DFT results

Formula & Symmetry & Case & Functional & Result \\
\hline
Bi2Ca & Cmcm, No. 63 & (001)-oriented surface, thickness t = 11.3 Å & DFT-r2SCAN & density of states N(E) averaged over approximately E_F ± 0.2 eV 0.640 states/eV per atom \\
CdPdCa2 & Amm2, No. 38 & (010)-oriented surface, thickness t = 4.2 Å & revPBE & density of states N(E) averaged over approximately E_F ± 0.2 eV 0.547 states/eV per atom \\
LaAlGe & - & (110) film, about 8 Å thick, with In for the outermost Al & DFT (LDA) & density of states N(E) averaged over approximately E_F ± 0.2 eV 0.494 states/eV per atom \\
HgY & Pm-3m, No. 221 & - & LDA (VWN) & density of states N(E) averaged over approximately E_F ± 0.2 eV 1.200 states/eV per atom; average Fermi velocity 3.135 10⁵ m/s \\